DFT results

HfZrO₄ (hafnium zirconate) (space group P-1), Zn substitutional on Hf, an ordered alloy by r2SCAN with HSE06 band edges + a polaron self-interaction correction (remark: a charge may not be stable) -> ZPL energy for electron capture by the -1 charge state 4.14 eV, Franck–Condon shift for electron capture at charge -1 1.13 eV, average phonon energy for electron capture in charge state -1 50 meV, lower-bound estimate of the Huang–Rhys parameter S for electron trapping in charge state -1 22.4, classical energy barrier to non-radiative electron capture by the defect in charge state -1 2.02 eV, PL FWHM (300 K, electron capture, initial charge -1) 0.65 eV
Ga3AlP4 (space group P-43m), interstitial Ru, an ordered alloy by HSE06 hybrid DFT (remark: a lower state may be missing; this method missed its lab check on levels) -> ZPL energy for electron capture by the +1 charge state 1.21 eV, Franck–Condon shift for electron capture at charge +1 0.20 eV, average phonon energy for electron capture in charge state +1 31 meV, lower-bound estimate of the Huang–Rhys parameter S for electron trapping in charge state +1 6.6, classical energy barrier to non-radiative electron capture by the defect in charge state +1 1.26 eV, vertical emission energy for radiative electron capture by the +1 state 1.01 eV
AlGaSb₂ (space group P-4m2), Rh substitutional on Ga, an ordered alloy by HSE06 hybrid DFT (remark: a lower state may be missing) -> ZPL energy for electron capture by the +1 charge state 0.88 eV
Al₄Sb₃As (space group P-43m), O substitutional on As, an ordered alloy by r2SCAN+rVV10 with HSE06 band edges (remark: this method missed its lab check on levels) -> ZPL energy for hole capture by the -1 charge state 0.77 eV, Franck–Condon relaxation energy on hole trapping by the -1 charge state 0.54 eV, mean phonon energy Eph for capture of a hole by the -1 charge state 13 meV, lower bound to the Huang-Rhys S factor for hole capture at a centre in charge state -1 42.6, classical energy barrier for hole capture by multiphonon emission at charge -1 0.02 eV
AlGa₇As₈ (space group F-43m), Ti substitutional on Al, an ordered alloy by DD-RSH-CAM (remark: this method missed its lab check on levels) -> ZPL energy for hole capture by the -1 charge state 1.23 eV, Franck–Condon relaxation energy on hole trapping by the -1 charge state 0.10 eV, free-to-bound emission peak (radiative hole capture, initial q = -1) 1.12 eV, emission linewidth at 300 K for hole capture by the -1 charge state 0.17 eV
zircon-type ZrSiO₄, Nb substitutional on Zr by HSE06 hybrid DFT (remark: this method missed its lab check on levels) -> ZPL energy for hole capture by the 0 charge state 3.76 eV, Franck–Condon relaxation energy on hole trapping by the 0 charge state 0.94 eV, mean phonon energy Eph for capture of a hole by the 0 charge state 95 meV, lower bound to the Huang-Rhys S factor for hole capture at a centre in charge state 0 9.9, classical energy barrier for hole capture by multiphonon emission at charge 0 2.11 eV, free-to-bound emission peak (radiative hole capture, initial q = 0) 2.82 eV
AlInP₂ (space group P-4m2), Ru substitutional on In by HSE06 hybrid DFT -> ZPL energy for hole capture by the -1 charge state 1.43 eV, Franck–Condon relaxation energy on hole trapping by the -1 charge state 0.19 eV, mean phonon energy Eph for capture of a hole by the -1 charge state 37 meV, lower bound to the Huang-Rhys S factor for hole capture at a centre in charge state -1 5.0, classical energy barrier for hole capture by multiphonon emission at charge -1 2.07 eV, free-to-bound emission peak (radiative hole capture, initial q = -1) 1.24 eV
fluorite cerium(IV) oxide, Re substitutional on Ce by DD-RSH-CAM -> ZPL energy for hole capture by the +2 charge state 2.70 eV, Franck–Condon relaxation energy on hole trapping by the +2 charge state 1.09 eV, mean phonon energy Eph for capture of a hole by the +2 charge state 80 meV, classical energy barrier for hole capture by multiphonon emission at charge +2 0.60 eV, free-to-bound emission peak (radiative hole capture, initial q = +2) 1.61 eV, emission linewidth at 300 K for hole capture by the +2 charge state 0.73 eV